Simulation summary

When a SrTiO₃-based perovskite alloy with 1 Y on the Ti sublattice and 1 F on the O sublattice per 8 formula units (most favorable arrangement found, P1 symmetry, no external stress) is calculated with r2SCAN+rVV10 (remark: not checked against measurements), the mean bond length of Sr is 2.700 Å, the shortest bond of Sr is 2.484 Å, the effective coordination number of Sr is 9.9, the largest displacement of Sr from its ideal site is 0.21 Å, the mean bond length of Ti is 1.939 Å and the shortest bond of Ti is 1.796 Å. We ran r2SCAN+rVV10 on Zn-doped polar orthorhombic ZrO₂ (Pca2₁) with Zn on 3.12% of cation sites and charge-compensating vacancies on 1.56% of O sites (ε_biax = -2%, (001) film, one Zr₃₁ZnO₆₃ SQS, monodomain, axes: 1 long, 3 along P (P = 0 in fluorite)) (remark: not checked against measurements) and found that its elastic constant C44 is 83 GPa, its elastic constant C55 is 89 GPa and its elastic constant C66 is 132 GPa. When gaseous B(SiMe3)Cl2 (name: dichloro(trimethylsilyl)borane) is calculated with ωB97M-V//ωB97X-D3(BJ), the B 2p share of the extra electron's orbital in the relaxed anion is 56 %, the Cl 3p share of the extra electron's orbital in the relaxed anion is 17 %, the share of the extra electron's orbital in the relaxed anion that lies outside the free atoms' occupied shells is 14 % and the root-mean-square radius of the extra electron's orbital in the relaxed anion is 1.9 Å. We ran LC-ωPBE-D3(BJ)/SMD//B3LYP-D4 on the aqueous cleavage of the Ge-O bond of GeH2(SiH3)-OH (a cluster model of SiGe) by HF with H3O⁺ (3 further explicit waters, etchant at 1 mol/L, its parts already together, associative path) (remark: this method missed its lab check) and found that its Gibbs energy of the reactant complex relative to the separated reactants (25 °C) is 16.6 kJ/mol, its Gibbs energy of the intermediate relative to the separated reactants (adduct, 25 °C) is 8.7 kJ/mol and its Gibbs energy of the product complex relative to the separated reactants (25 °C) is 4.0 kJ/mol. When a molecule of O₂ occupying an interstice in an amorphous oxide of In and Ga in the atomic ratio 3:1 (EF at CBM, vs. O₂(g), site bordering a void, molecular O₂ with S = 1 for q = 0, one O without metal bonds, the other with O–In bond length 2.49 Å) is calculated with HSE (remark: a learned potential made the glass; not checked against measurements, and a related check on crystals missed; without dispersion; one site in one model), the formation energy (charge 0) is 1.19 eV, the formation energy (charge -1) is 0.92 eV and the formation energy (charge -2) is 0.99 eV. When gaseous ScCl2(NEtMe) (name: dichloro(ethylmethylamido)scandium) is calculated with binary-encounter-Bethe (BEB) theory on Hartree-Fock orbitals with an ωB97M-V threshold (remark: not checked against measurements; Hartree-Fock's electronic state may differ from DFT's), the total electron-impact ionization cross section at 10 eV is 0.191 Å², the total electron-impact ionization cross section at 12 eV is 0.504 Å², the total electron-impact ionization cross section at 15 eV is 2.48 Å², the total electron-impact ionization cross section at 20 eV is 6.97 Å², the total electron-impact ionization cross section at 30 eV is 13.2 Å² and the total electron-impact ionization cross section at 50 eV is 18.3 Å². We ran LAK on r2SCAN geometries on an O atom (bonded to 2 In and 1 Zn; 3.00 Å from the defect) at an O vacancy holding two H (charge 0; as two H on metals; the missing O was bonded to 2 In and 2 Zn; nearest metals In at 2.2 Å, In at 2.2 Å, Zn at 2.6 Å, Zn at 3.1 Å and In at 3.7 Å) in amorphous In-Ga-Zn oxide (In:Ga:Zn = 2:1:2) (remark: such values missed their lab check; a learned potential made the glass; the sign means little, as η is near 1) and found that its quadrupole coupling C_Q of ¹⁷O is 2.87 MHz. We ran r2SCAN ΔSCF on r2SCAN+rVV10 geometries on a surface O atom (bonded to Hf, and to Hf of the adsorbate; 0.3 Å above the adsorbate-free surface's top heavy atom) beside the adsorbed product of the step O-H* + O-Hf(NMe2)3* → (O)2Hf(NMe2)2* + HNMe2 (earlier: Hf(NMe2)4 binds at O-H and loses NMe2 as HNMe2) on surface-hydroxylated m-HfO₂(1̄11) (2.3 OH_t and 2.3 OH_br per nm²) (0.76 nm⁻² coverage) (remark: its lab check passed, but had no case like this; the product may have lower forms) and found that its core-level O 1s binding energy (from the vacuum level of the adsorbate-free surface, calibrated to one measured line) is 533.97 eV, its core-level O 1s binding-energy shift (relative to the substrate's own line) is -1.23 eV, its initial-state part of the O 1s shift (relative to the substrate's own line) is -1.30 eV and its final-state (screening) part of the O 1s shift (relative to the substrate's own line) is 0.07 eV. We ran TASK on V_O near the m-HfO₂(001)/a-SiO₂ interface (0.2 Å into the monoclinic HfO2 from interface 1, at a site bonded to 2 Hf + 1 Si) (remark: one site in one model; one charge is only metastable; the same calculation in HSE06 missed its lab check) and found that its transition level above valence band of monoclinic HfO2 (-1/-2) is 5.62 eV. When an O atom (neighbours Zn at 1.97 Å (which has 4 O), In at 2.10 Å (5 O), In at 2.14 Å (5 O), In at 2.62 Å (5 O); 2.54 Å from the defect) at an O vacancy holding two H (charge 0; as two H on metals; the missing O was bonded to 3 In and 1 Zn; nearest metals Zn at 1.9 Å, In at 2.1 Å, In at 2.2 Å, In at 2.7 Å and Zn at 3.2 Å) in amorphous In-Zn mixed oxide with a molar In-to-Zn ratio of 1:1 is calculated with LAK on r2SCAN geometries (remark: such values missed their lab check; a learned potential made the glass), the quadrupole coupling C_Q of ¹⁷O is 3.56 MHz and the field-gradient asymmetry η is 0.75. We ran r2SCAN + dilute-defect thermodynamics with r2SCAN vibrations on a Si-on-Co antisite defect in cubic CoSi (P2₁3) (remark: not checked against measurements; the vibrations' electronic state is unsure) and found that its log10 of the equilibrium concentration per lattice site at 400 °C (stoichiometric crystal) is -25.8, its log10 of the equilibrium concentration per lattice site at 400 °C (0.2 at.% excess Co) is -31.1 and its log10 of the equilibrium concentration per lattice site at 400 °C (0.2 at.% excess Si) is -15.2. When decomposition of adsorbed CH₂C(O)CHC(CH₂)O to adsorbed CH₂C(CH)O and adsorbed CH₂CO on the Ru(101̄5) surface is calculated with rev-vdW-DF2 (remark: not checked against measurements), the reaction energy (each species adsorbed separately) is 0.33 eV. When a (001) TiO₂/HfO₂ SL (anatase) (1 and 1 cation planes in turn, stress-free, space group C2, the ideal anatase cell's axes a ≤ b, single domain at 0 K and fixed strain) is calculated with GGA-PBEsol (remark: the same calculation in r2SCAN+rVV10 missed its lab check; the cell is polar, so this may be a frozen ferroelectric's response), the permittivity between fields of ±1 MV/cm (normal to the layers) is 23.6, the polarization induced by 1 MV/cm (normal to the layers) is 2.00 μC/cm² and the energy density stored at 1 MV/cm (normal to the layers) is 1.00 J/cm³. When a Si dangling bond (backed by two N and one O) with added SH near the interface of Si4O5N2 on Si(001) (depth in a-Si₄O₅N₂ = 1.9 Å, relative to interface 1) is calculated with HISS (remark: one site in one model; the site was built around H, so may be tight; a lower structure may be missing; not checked against measurements), the binding energy (positive if bound) relative to a free SH radical (charge 0 before and after) is 3.41 eV, the binding energy (positive if bound) relative to a free SH radical (Fermi level at the VBM of Si) is 2.12 eV, the binding energy (positive if bound) relative to a free SH radical (Fermi level at mid-gap of Si) is 2.83 eV and the binding energy (positive if bound) relative to a free SH radical (Fermi level at the CBM of Si) is 3.41 eV. When interstitial Li in 2H-WSe2 (P63/mmc) (with the pure elements as reservoirs) is calculated with r2SCAN+rVV10 with HSE06 band edges (remark: a lower state may be missing; not checked against measurements), the formation energy with Fermi level in mid gap is -0.62 eV and the most stable charge with Fermi level in mid gap is 1 e. When the reaction SiH4(g) → SiH3* + H* (dissociative adsorption) at the two atoms of one dimer (bare Si and bare Si) on clean Si(001)-2×1, with one Ge atom in the nearest like top site that isn't bonded to the site (2.36 nm² cell) is calculated with r2SCAN+rVV10, the length of the new Si-Si bond in the product is 2.34 Å and the length of the new H-Si bond in the product is 1.49 Å. When the etch step (*C)3SiH + HF(g) + HF(g) → (*C)3SiF + HF(g) + H2(g) (HF replacing H, with a second HF as the proton's relay) on 4H-SiC(0001) surface with each topmost Si atom terminated by one H atom (in-plane cell area of 0.98 nm²) is calculated with transition-state theory on HSE06-D3(BJ)//r2SCAN+rVV10 (remark: r2SCAN+rVV10 missed its lab check on barriers; on the hexagonally stacked one of this polytype's two terraces), the log10 of the rate constant of crossing the barrier in s⁻¹ (from the adsorbed state, 25 °C) is -16.1, the log10 of the rate constant of crossing the barrier in s⁻¹ (from the adsorbed state, 250 °C) is -4.7 and the log10 of the rate constant of crossing the barrier in s⁻¹ (from the adsorbed state, 600 °C) is 1.2. When tetrakis(dimethylamido)molybdenum adsorbed on wurtzite-type CoO(0001) surface with a bridging OH coverage of 5.7 nm⁻² (model of the native oxide of Co) (supercell area of 1.40 nm²) is calculated with HSE06-D3(BJ)//r2SCAN+rVV10 (remark: not checked against measurements; an electron probably moves on adsorption; includes a rearrangement of the surface), the molecular adsorption energy (negative if bound) is -1.24 eV. We ran rev-vdW-DF2 with HSE06 band edges on Br on O's site in beta-Ga2O3 (C2/m) (on the 4i site with 3 Ga neighbours at a mean 1.91 Å, with the pure elements as reservoirs) (remark: not converged with the cell's size; not checked against measurements) and found that its formation energy with Fermi level in mid gap is 3.24 eV and its most stable charge with Fermi level in mid gap is 1 e. When an O atom (of a hydroxyl; neighbours Ga at 2.03 Å (which has 5 O), In at 2.08 Å (4 O); H at 0.981 Å; 0.98 Å from the defect) at interstitial H (charge +1; as a hydroxyl; nearest metals Ga at 2.4 Å, In at 2.7 Å, Ga at 2.8 Å, Zn at 2.9 Å and In at 3.5 Å) in InGaZnO₄ in a low-density amorphous state at 5.53 g/cm³ is calculated with r²SCAN (remark: such values missed their lab check; a learned potential made the glass), the quadrupole coupling C_Q of ¹⁷O is 7.02 MHz and the field-gradient asymmetry η is 0.61. We ran PBEsol on HSE06 geometries on a regular C-C bond with added H (charge +1; 0.2 Å into the 4H-SiC from the interface at the Si face (0001) of 4H-SiC; nearest its centre are C at 1.1 Å, H at 1.4 Å and C at 1.5 Å) in a stack of SiO₂ on 4H-SiC(0001) and (000-1) (model 4) (remark: atoms' shifts narrowly missed their lab check; one small model of the interface; the passivant doesn't stay bonded at the defect) and found that its initial-state C 1s binding-energy shift caused by the defect (one atom 1.1 Å from the defect's centre) is 0.63 eV, its initial-state C 1s binding-energy shift caused by the defect (one atom 1.5 Å from the defect's centre) is 0.51 eV, its initial-state Si 2p binding-energy shift caused by the defect (one atom 1.9 Å from the defect's centre) is 1.06 eV, its initial-state O 1s binding-energy shift caused by the defect (one atom 2.1 Å from the defect's centre) is 2.82 eV, its initial-state Si 2p binding-energy shift caused by the defect (one atom 2.3 Å from the defect's centre) is 0.48 eV and its initial-state C 1s binding-energy shift caused by the defect (one atom 2.6 Å from the defect's centre) is 0.40 eV. When a freestanding 0.67 nm (110) film of cubic Rh (Fm3̄m) (thickness 5 ML, temperature 300 K, current direction [001]) is calculated with RPBE on rescaled r2SCAN geometries (remark: not checked against measurements; functionals differ widely on its moments), the ballistic conductance per width (Fermi level shifted by -0.2 eV) is 13.2 G₀/nm, the ballistic conductance per width (Fermi level shifted by -0.1 eV) is 13.1 G₀/nm, the ballistic conductance per width (Fermi level shifted by +0.1 eV) is 14.1 G₀/nm and the ballistic conductance per width (Fermi level shifted by +0.2 eV) is 15.2 G₀/nm. We ran rev-vdW-DF2 on the reaction W(OH)* → WO* + H* on Si-terminated tetragonal WSi2(112) (remark: this method missed its lab check; the barrier may be too low, as DFT didn't follow the whole path) and found that its activation barrier from the adsorbed reactant is 1.22 eV. We ran HSE06 on r2SCAN geometries on an In atom (bonded to 4 O and 1 H; to 5 O without the defect; 1.87 Å from the defect) at an O vacancy holding two H (charge 0; as two H on metals; the missing O was bonded to 3 In; nearest metals In at 2.0 Å, In at 2.2 Å, In at 2.5 Å, Zn at 2.6 Å and In at 3.6 Å) in amorphous In-Ga-Zn oxide (In:Ga:Zn = 3:1:1) (remark: such values missed their lab check, which had only other elements; a learned potential made the glass) and found that its quadrupole coupling C_Q of ¹¹⁵In is 204 MHz. We ran scalar-relativistic ωB97M-V on a two-atom system of uncharged Al and Si in free space (zero of energy at infinitely separated atoms, lowest electronic state obtained) (remark: not checked against measurements) and found that its interaction energy (0.125 Å apart) is 9381.4 eV, its interaction energy (0.15 Å apart) is 6914.9 eV, its interaction energy (0.2 Å apart) is 4069.7 eV, its interaction energy (0.25 Å apart) is 2560.4 eV, its interaction energy (0.3 Å apart) is 1705.0 eV and its interaction energy (0.35 Å apart) is 1197.4 eV. We ran ωB97M-V/SMD//B3LYP-D4 on the Si–N bond-breaking reaction between H₃PO₄ and Si(NH₂)₂F-N(SiH₃)₂ (silicon nitride in the cluster approximation) under aqueous conditions (3 extra explicit H2O, [etchant] = 1 M, associative pathway) (remark: this method missed its lab check; probably overstates the barrier, as another protonated group would leave first; ωB97M-V's Si-N barriers are far below those from measured etch rates) and found that its gas-phase electronic part of the Gibbs energy barrier at 25 °C is 74.0 kJ/mol, its continuum solvation part of the Gibbs energy barrier at 25 °C is -27.1 kJ/mol, its zero-point part of the Gibbs energy barrier at 25 °C is -5.9 kJ/mol, its thermal enthalpy part of the Gibbs energy barrier at 25 °C is -4.9 kJ/mol and its entropic (-TΔS) part of the Gibbs energy barrier at 25 °C is 10.4 kJ/mol. We ran LAK ΔSCF on r2SCAN geometries on the metal atom (of those within 4 Å) whose 1s level changes most at interstitial H (charge +1) in amorphous In-Ga-Zn oxide (In:Ga:Zn = 2:2:1) (remark: not checked against measurements; a learned potential made the glass; without the cell's charged background, about 0.2 eV higher per unit of positive charge; some sites include a lasting rearrangement of the glass) and found that its core-level In 3d binding-energy shift (relative to its element's mean in the defect-free film, lowest of 11 sites where that is In) is -0.21 eV, its core-level In 3d binding-energy shift (relative to its element's mean in the defect-free film, highest of 11 sites where that is In) is 0.72 eV, its core-level In 3d binding-energy shift (relative to its element's mean in the defect-free film, mean over the 7 sites where it's bonded to 5 O) is 0.37 eV, its core-level In 3d binding-energy shift (relative to its element's mean in the defect-free film, mean over the 4 sites where it's bonded to 6 O) is 0.02 eV, its core-level Zn 2p binding-energy shift (relative to its element's mean in the defect-free film, mean over 10 sites where that is Zn) is 0.11 eV and its core-level Zn 2p binding-energy shift (relative to its element's mean in the defect-free film, lowest of 10 sites where that is Zn) is -0.33 eV. We ran transition-state theory on optB88-vdW//r2SCAN+rVV10 on the reaction [C3H7O]* + MoO2Cl2 → Cl* + [C3H7O]MoO2Cl at a full inhibitor layer of isopropanol (bound by iPrOH + OH* → C3H7O* + H2O; 3.6 per nm²), less one molecule per cell, on amorphous Al₂O₃ film surface with an areal OH density of 7.2/nm² (1.11 nm² supercell, gas pressure 10 Pa) (remark: not checked against measurements; an unconfirmed saddle; one patch of a glass that a learned potential made; the slab has a lower form; with estimated vibrations) and found that its log10 of the net rate per site in s⁻¹, ignoring competing reactions (250 °C) is 2.9, its log10 of the net rate per site in s⁻¹, ignoring competing reactions (400 °C) is 2.1 and its log10 of the net rate per site in s⁻¹, ignoring competing reactions (550 °C) is 1.6. When the gas-phase dissociative electron attachment e⁻ + Hacac → CH3CCHC(O)CH3⁻ + OH (parent molecule: acetylacetone (enol)) is calculated with CCSD(T)//ωB97X-D3(BJ) (remark: not checked against measurements), the thermochemical threshold energy at 0 K is 3.61 eV. When one layer of pseudomorphic Rh on Ir(111) is calculated with GGA-PBEsol (remark: the added element's arrangement is assumed), the work function is 5.27 eV. When Nb at the Sn position in cassiterite (O₂Sn) (q = +1, defect density 1×10²⁰ cm⁻³, without phonon-carrier scattering, orientational average) is calculated with HSE06 (partly with r2SCAN force constants) + T-matrix and Boltzmann transport (remark: the same calculation in r2SCAN missed its lab check on dopants that give free carriers; the defect's scattering is probably a little low; the change in the bonds probably reaches beyond the atoms calculated), the reduction of the lattice thermal conductivity at 300 K is 13 % and the added thermal resistivity at 300 K is 3.2 m K/kW. When Pca2₁ ZrO₂ with 12.5% Gd on cation sites and 6.25% F on anion sites (cell and ions relaxed to zero stress, single Zr₂₈Gd₄O₆₀F₄ SQS cell, single-domain state, 1 along the long axis, 3 along P measured from the fluorite phase) is calculated with DFT-LDA (remark: not checked against measurements), the elastic constant C44 is 79 GPa, the elastic constant C55 is 82 GPa and the elastic constant C66 is 112 GPa.